Compound, Symmetry, Theory, Result
ThTcH4, "P-6m2, hexagonal", r²SCAN, density ρ 9.20 g/cm³; decomposition energy ΔEd (compound minus competing phases) 346 meV/atom; cohesive energy 3.70 eV/atom; density of states at the Fermi energy 0.38 per eV per atom
CaHSeI, Ima2, r2SCAN+rVV10, ΔEf -1.2 eV/atom
Cs2As2N, Fmmm, GGA-PBE, density ρ 3.92 g/cm³; decomposition energy ΔEd (compound minus competing phases) 223 meV/atom; cohesive energy 2.68 eV/atom
(H3O)BF4, "R3, rhombohedral", r2SCAN+rVV10, calculated Eg (direct) 8.47 eV
Sc4Pd3Pt, "Im-3m, cubic", GGA-PBEsol, density ρ 8.29 g/cm³; density of states at the Fermi energy 0.66 per eV per atom
ScIrAs, "Pnma, orthorhombic", r²SCAN, ΔEf -1.1 eV/atom
LiCaAl, "Imma, orthorhombic", GGA-PBEsol, electron-phonon-coupling-weighted log-average phonon energy 19.7 meV; λ × mean-squared phonon energy 173 meV²
Si6ICl2, "C2/m, monoclinic", r2SCAN+rVV10, calculated Kane energy at the minimum direct band gap 0.00 eV